DFT results

Task: estimate the HSE06+SOC result for an In<sub>0.6875</sub>Al<sub>0.3125</sub>As<sub>0.5625</sub>P<sub>0.4375</sub>/InP heterostructure grown on InP(001).
Answer: conduction band offset ΔE<sub>c</sub> (positive if lower in In<sub>0.6875</sub>Al<sub>0.3125</sub>As<sub>0.5625</sub>P<sub>0.4375</sub>) -0.156 eV, valence band offset ΔE<sub>v</sub> (positive if lower in InP) 0.144 eV, calculated E<sub>g</sub>(In<sub>0.6875</sub>Al<sub>0.3125</sub>As<sub>0.5625</sub>P<sub>0.4375</sub>) 1.395 eV and calculated E<sub>g</sub>(InP) 1.384 eV

Q: What does r²SCAN+rVV10 give for Ti<sub>2</sub>InN(10-10) deposited on MgF<sub>2</sub>(100) (remark: this method failed a lab check: work of separation)?
A: The interfacial work of separation is 0.75 J/m^2.

Q: What does r²SCAN+rVV10 with HSE06 band edges give for TiAl(101) in contact with LaScO<sub>3</sub>(100) (orthorhombic perovskite type)?
A: The E<sub>c</sub> − E<sub>F</sub> at the interface is 1.43 eV.

Q: What does r²SCAN+rVV10 give for bcc W(110) deposited on LaOF(101) (remark: this method failed a lab check: work of separation)?
A: The interfacial work of separation is 1.46 J/m^2.

Q: What does r2SCAN give for largely disordered Ni3Hf on amorphous Al2O3 (remark: a learned potential made the glass; this method failed its lab check)?
A: The Φ<sub>m</sub>,eff is 4.113 eV.

Q: What does r²SCAN+rVV10 with HSE06 band edges give for C2 BaTi2O5(10-1) on P-4m2 Ga2AsP(100) [zincblende (110)]?
A: The valence band offset ΔE<sub>v</sub> (positive if lower in Ga<sub>2</sub>AsP) is -2.71 eV and the conduction band offset ΔE<sub>c</sub> (positive if lower in Ga<sub>2</sub>AsP) is -0.90 eV.

Task: estimate the r²SCAN+rVV10 with HSE06 band edges result for In(101) on ZnF2(110) (rutile structure).
Answer: E<sub>c</sub> − E<sub>F</sub> at the interface 0.81 eV

Task: estimate the r²SCAN with hybrid band edges result for amorphous Hf0.7Si0.3O2 on GaN (remark: a learned potential made the glass; this method failed a lab check: barrier for electrons).
Answer: conduction band offset (Hf<sub>0.7</sub>Si<sub>0.3</sub>O<sub>2</sub> relative to GaN) 2.586 eV

Task: estimate the r²SCAN+rVV10 result for Ta(110) in contact with Ta<sub>2</sub>O<sub>5</sub>(111) (B-type pentoxide type).
Answer: separation between the metal and substrate slabs 1.31 Å

Q: What does r²SCAN+rVV10 with HSE06 band edges give for the Ba<sub>2</sub>SnO<sub>4</sub>(001)/Ge<sub>2</sub>As<sub>2</sub>Te<sub>5</sub>(0001) heterojunction?
A: The valence band offset ΔE<sub>v</sub> (positive if lower in Ge<sub>2</sub>As<sub>2</sub>Te<sub>5</sub>) is -0.86 eV and the conduction band offset ΔE<sub>c</sub> (positive if lower in Ge<sub>2</sub>As<sub>2</sub>Te<sub>5</sub>) is 3.11 eV.

Q: What does r²SCAN+rVV10 give for Cu(111) deposited on Ca<sub>3</sub>PN(110) (remark: this method failed a lab check: work of separation)?
A: The interfacial work of separation is 1.09 J/m^2.

Q: What does a dielectric-dependent hybrid+SOC give for a β-(Al<sub>x</sub>Ga<sub>1−x</sub>)<sub>2</sub>O<sub>3</sub> (x = 0.125)/β-Ga<sub>2</sub>O<sub>3</sub> heterostructure grown on β-Ga<sub>2</sub>O<sub>3</sub>(010)?
A: The conduction band offset ΔE<sub>c</sub> (positive if lower in β-Al<sub>0.25</sub>Ga<sub>1.75</sub>O<sub>3</sub>) is -0.221 eV, the calculated E<sub>g</sub>(β-Al<sub>0.25</sub>Ga<sub>1.75</sub>O<sub>3</sub>) is 5.240 eV and the calculated E<sub>g</sub>(β-Ga<sub>2</sub>O<sub>3</sub>) is 5.041 eV.

Task: estimate the r2SCAN result for MoSi2 on Si(110), with segregated Te.
Answer: interface energy 1.84 J/m^2

Q: What does r2SCAN give for HfO<sub>2</sub> with a largely disordered Ba<sub>3</sub>Ru metal gate (remark: a learned potential made the glass; this method failed its lab check)?
A: The Φ<sub>m</sub>,eff is 3.253 eV.

Q: What does r²SCAN+rVV10 give for the MgGeP<sub>2</sub>(110)/AgGaS<sub>2</sub>(110) heterojunction, lattice match 2 (remark: this method missed its lab check)?
A: The valence band offset ΔE<sub>v</sub> (positive if lower in AgGaS<sub>2</sub>) is 0.36 eV and the conduction band offset ΔE<sub>c</sub> (positive if lower in AgGaS<sub>2</sub>) is 0.47 eV.

Task: estimate the r²SCAN+rVV10 result for SnO<sub>2</sub>(100) deposited on TbN(100).
Answer: interfacial work of separation 0.99 J/m^2, minimum atom–atom distance between film and substrate 2.41 Å and interfacial dipole shift 2.23 eV